Simulation summary

r2SCAN gives NaScCr$_2$O$_8$·2H$_2$O (space group C2/c) a hole effective mass along [010] of 2.9 mₑ, an effective mass of holes at 11° to the a-axis of 12 mₑ and a hole effective mass at 11 degrees from the direction perpendicular to the ab plane of 33 mₑ.